DFT results

| compound | symmetry | case | method | remark | result |
|---|---|---|---|---|---|
| diamond cubic Si | Fd-3m | Au on Si's site next to Sn on Si's site, net spin 1 μB at charge 0 and 0 μB at charge -1 | HISS | from an extrapolated curve; such barriers missed their lab check, and real ones can be far lower | classical capture barrier from the configuration-coordinate curves (hole capture at charge -1) 1.04 eV |
| monoclinic Ga2O3 | - | vanadium on the gallium site, 6-fold O-coordinated Ga site, mean distance 2.00 Å, total magnetic moment 0 μB for q = +2 and 1 μB for q = +1, metastable configuration for q = +2 | DD-r2SCAN | the host also self-traps holes; such barriers missed their lab check, and real ones can be far lower | classical capture barrier from the configuration-coordinate curves (hole capture at charge +1) 0.01 eV; Marcus capture barrier (hole capture at charge +1) 0.00 eV |
| HfO2 | Pca21 | carbon on the oxygen site, 3-fold Hf-coordinated O site, mean distance 2.10 Å, total magnetic moment 1 μB for q = +1 and 0 μB for q = 0, metastable configuration for q = +1 | HISS | from an extrapolated curve; such barriers missed their lab check, and real ones can be far lower | classical capture barrier from the configuration-coordinate curves (hole capture at charge 0) 1.32 eV |
| 3C-SiC | F-43m | Zn on Si's site, net spin 2 μB at charge 0 and 1 μB at charge -1 | hybrid DFT (HSE06) | the carrier changes its orbital on the way; from an extrapolated curve; such barriers missed their lab check, and real ones can be far lower | classical capture barrier from the configuration-coordinate curves (hole capture at charge -1) 0.26 eV |
| wurtzite GaN | - | gallium-site vacancy adjacent to indium on the gallium site, μ_tot(q = 0) = 3 μB, μ_tot(q = -1) = 2 μB | HISS | the spin is unsure; from an extrapolated curve; such barriers missed their lab check, and real ones can be far lower | classical capture barrier from the configuration-coordinate curves (electron capture at charge 0) 0.80 eV; classical capture barrier from the configuration-coordinate curves (hole capture at charge -1) 0.51 eV |
| ZnGaInO4 | P2/m | oxygen self-interstitial adjacent to tungsten on the indium site, cation-ordered structure, In site coordinated by 6 O, average distance 2.19 Å, total magnetic moment 0 μB for q = +3 and 1 μB for q = +2, metastable configuration for q = +3 | hybrid DFT (HSE06) | a lower electronic state was found; one charge is never the lowest (negative U); the carrier changes its orbital on the way; such barriers missed their lab check, and real ones can be far lower | classical capture barrier from the configuration-coordinate curves (electron capture at charge +3) 0.00 eV; classical capture barrier from the configuration-coordinate curves (hole capture at charge +2) 0.22 eV |
| β-Si3N4 | P63/m | titanium on the silicon site adjacent to carbon on the silicon site, spin-polarized, total moment 1 μB at charge state +1 and 0 μB at charge state 0, not the lowest-energy structure but a metastable one at charge state 0 | hybrid DFT (HSE06) | from an extrapolated curve; such barriers missed their lab check, and real ones can be far lower | classical capture barrier from the configuration-coordinate curves (hole capture at charge 0) 0.02 eV |